| Compound | Case | Method | Remark | Result |
|---|---|---|---|---|
| non-crystalline HfO2 with 6.7 surface OH groups per square nanometer | WCl5 adsorbed, 1.19 nm² cell, gas at 10 Pa | transition-state theory on rev-vdW-DF2//r2SCAN+rVV10 | not checked against measurements; includes a rearrangement of the surface; one patch of a glass that a learned potential made | log10(θ) at adsorption-desorption equilibrium for the intact molecule, 250 °C, reactions ignored 0.0 |
| amorphous InGaZnO4 quenched at 270 K/ps | O atom (bonded to 2 In and 1 Ga at 1.82 to 2.12 Å), defect-free, quenched sample 6 | r2SCAN with semicore states | such values missed their lab check; a learned potential made the glass | ¹⁷O C_Q 5.46 MHz |
| amorphous SiO2 surface at a coverage of 4.1 Si-CH3 groups per nm² | O atom (in O4Ru; bonded to Ru, and to C of the surface) of reacted RuO4 (turned into CH3O4Ru (with CH3 from the slab, on Si)), coverage 0.69 per nm² | r2SCAN ΔSCF on r2SCAN+rVV10 geometries | its lab check passed, but had no case like this; one small patch, and a learned potential made the glass; other products may be lower; less sure, as electrons probably drifted into a level that the hole pulls down | O 1s BE (vs. E_vac of the adsorbate-free surface, one-point calibration to experiment) 537.56 eV; O 1s binding energy shift relative to the substrate peak 0.22 eV; O 1s final-state shift vs. the substrate line -0.89 eV |
| clean (110) surface of tungsten | inhibitor layer of hexamethyldisilazane (bound by SiMe3(NHSiMe3) → Si2C6H18N* + ½ H2), 1.48 nm² cell | optB88-vdW//r2SCAN+rVV10 | r2SCAN+rVV10 missed its lab check on layers' densities and losses | reaction energy per added molecule from 0 to 0.7 per nm² -1.28 eV; reaction energy per added molecule from 0.7 to 1.3 per nm² -1.20 eV |